r2SCAN predicts that Ru3IrSb9Te3 [R3, No. 146] has a net magnetic moment μ of 0.00 Bohr magnetons per atom.
r2SCAN gives CaPt2Be2 (112) [I4/mmm, No. 139] a surface energy γ of 1.20 J/m2.